Calculated properties

Within HSE06, a pair made of a P dopant on a Si site and a vacancy on the Si sublattice in HfSiO₄ in I4₁/amd (remark: P_Si–v_Si can rearrange into a lower defect; v_Si(0) can rearrange into a lower defect; v_Si can rearrange into a lower defect) is found to have a binding energy (positive if they attract) (between neutral defects) of 4.73 eV.
H in an interstitial position in YMoB₄ in Pbam was studied in HSE06, where its transition level above valence band (+1/0) equals 0.53 eV and its transition level below conduction band (+1/0) equals 0.00 eV.
Within HSE06, the (010) face of ordered Cd₀.₆Zn₀.₄Te₀.₂Se₀.₈ in Imm2 (outermost layer CdSe, subsurface Zn, from the bulk band edges) is found to have an electron affinity of 4.32 eV.
Within r2SCAN+U, a neutral vacancy on the Mo sublattice in VMoO₂ in Pc (Mo-rich conditions) is found to have a change of net moment of 4 μB.
A pair made of a Ga dopant on a Sn site and H in an interstitial position in cassiterite (SnO₂) was studied in r2SCAN, where its binding energy (positive if they attract) (Ga_Sn(-1) + H_i(+1) → Ga_Sn–H_i(0)) equals 0.79 eV.
The (10-10) surface of URhIn in P-62m (ending in U over Rh) was studied in r2SCAN, where its work function equals 3.26 eV.
P vacancy in RuPSe in P21/c was studied in r2SCAN with HSE06 band edges (remark: further charges may be stable), where its unpaired electrons (charge 0) equals 1 and its unpaired electrons (charge -1) equals 0.00.
Within r2SCAN, the (100) face of BaGaSbO₅ in C2/c (outermost layer O, subsurface O and BaGaSbO, from the bulk band edges) is found to have an ionization energy of 6.68 eV.
Within r2SCAN, a neutral vacancy on the Co sublattice in monoclinic CoGe in C2/m (Wyckoff position 2c at (0, 0, 0.5), Co-rich limit) is found to have a formation energy of 0.47 eV.
A Ga dopant on a Ge site in LT-TiPtGe (at the defect's most favorable μ limit) was studied in r2SCAN with HSE06 band edges, where its formation energy with Fermi level at valence band top (charge 0) equals 0.52 eV and its formation energy with Fermi level at valence band top (charge -1) equals 0.57 eV.
A N dopant on an O site in Sr₂Ti₃O₈ in C2/m (4i site at (0.09, 0, 0.4), under the growth conditions most favorable for the defect) was studied in r2SCAN with HSE06 band edges, where its formation energy with Fermi level at valence band top (charge +3) equals -2.53 eV, its formation energy with Fermi level at valence band top (charge +2) equals -1.12 eV, its formation energy with Fermi level at valence band top (charge 0) equals 2.76 eV and its formation energy with Fermi level at valence band top (charge -1) equals 4.23 eV.
Within r2SCAN, the (101) face of B19 MoPt (outermost layer Mo, subsurface Pt) is found to have a surface energy of 2.90 J/m2.